amorphous SiO2 with 4.1 OH per nm², band of the scissor of CH2 bonded to C and Si (one mode per cell) at the reacting site after the step O-H* + O-Si(nPr)Cl2* → (O)2Si(nPr)Cl* + HCl (earlier: Si(nPr)Cl3 binds at O-H and loses Cl as HCl), 1.5 nm² cell
functional: rev-vdW-DF2
remark: not checked against measurements; one small patch, and a learned potential made the glass; the product may have lower forms
infrared intensity (per cell, field normal to the surface): 3.9 km/mol

Si(001)-(2×1) surface terminated with hydrogen except at the reaction site, band of the symmetric Ge-H stretch of GeH3 bonded to Si (one mode per cell) at the reacting site after the step Ge2H6(g) → GeH3* + GeH3* (at the two atoms of one dimer (bare Si and bare Ge)), 2.4 nm² surface cell
functional: PBEsol
remark: not checked against measurements; the product may have lower forms; rough, from few k-points
infrared intensity (per cell, summed over both in-plane directions): 62 km/mol

HfO₂(1̄11) (monoclinic, hydroxylated, terminal OH 2.3/nm², bridging OH 2.3/nm²), band of the skeletal bend at C bonded to three C and Ru (2 modes per cell) at the reacting site after the step O-H* + Ru(EtCp)(dmpd) → O-Ru(EtCp)* + Hdmpd (dmpd = 2,4-dimethylpentadienyl), 1.3 nm² surface cell
functional: rev-vdW-DF2
remark: not checked against measurements; the product may have lower forms
infrared intensity (per cell, field normal to the surface): 1.7 km/mol

clean Ru(0001) surface, band of the rock of CH3 bonded to three Ru (the higher in wavenumber of 2 such; one mode per cell) at the reacting site after the step AlMe2(OiPr) → AlMe(OiPr)* + Me*, 1.0 nm² surface cell
functional: PBEsol
remark: not checked against measurements; the product may have lower forms
infrared intensity (per cell, field normal to the surface): 0.1 km/mol

amorphous InGaZnO₄ with 6.9 OH/nm², band of the antisymmetric Si-C stretch of CH3 bonded to Si (mixed with the rock of CH3 bonded to Si; skeletal bend at Si bonded to two C, N and O; one mode per cell) at the reacting site before the step O-H* + O-SiMe2(NMe2)* → (O)2SiMe2* + HNMe2 (earlier: SiMe2(NMe2)2 binds at O-H and loses NMe2 as HNMe2), 1.2 nm² surface cell
functional: PBEsol
remark: not checked against measurements; one small patch, and a learned potential made the glass
infrared intensity (per cell, field normal to the surface): 43 km/mol

hydroxylated α-Al2O3(0001), with 15.3 bridging OH per nm², band of the bend of OH bonded to two Al (the higher in wavenumber of 2 such; 2 modes per cell) at the reacting site after the step O-H* + HfBr4 → O-HfBr3* + HBr, 1.4 nm² cell
functional: rev-vdW-DF2
remark: not checked against measurements; the product may have lower forms
infrared intensity (per cell, field normal to the surface): 37 km/mol

(0001) surface of β-Si₃N₄ bearing 6.0 NH₂ and 6.0 NH per square nanometer, band of the rock of CH3 bonded to Si (the highest in wavenumber of 3 such; 2 modes per cell) at the reacting site after the step N-H* + SiMe3Cl → N-SiMe2Cl* + CH4, 1.5 nm² surface cell
functional: HSE06-D3(BJ)
remark: not checked against measurements; the product may have lower forms
infrared intensity (per cell, field normal to the surface): 1.9 km/mol